Calculated properties

Task: estimate the DFT-r2SCAN result for a C dangling bond (backed by three Si) with added SH near the interface of Al2O3 on 4H-SiC(0001) (1.1 Å into the 4H-SiC from interface 2, the C face, (000-1), of 4H-SiC against Al2O3) (remark: one site in one model; the site was built around H, so may be tight; a lower structure may be missing; the passivant doesn't stay bonded at the defect; the defect moves or rebonds away from this site; its depth differs with its charge; not checked against measurements).
Answer: E<sub>B</sub> vs. free SH radical, positive if bound, constant charge -1 -1.25 eV and binding energy (positive if bound) relative to a free SH radical (Fermi level at the CBM of 4H-SiC) -1.16 eV